With rev-vdW-DF2, we obtain for the reaction Hf(N(CH3)2)2(NH3)* → Hf(HN(CH3)2)(N(CH3)2)(NH2)* on Hf/N-terminated HfN(100) (remark: further bonds break past the saddle) a breaking N-H bond distance at the TS of 1.34 angstrom, a d(N–H) at the transition state for the incipient bond of 1.30 angstrom, a ν_imag of the transition state (magnitude, slab frozen) of 1109 cm^-1, a net adsorbate charge at the transition state from Bader analysis of -0.32 e and a ZPE difference between transition state and initial state of -0.11 eV.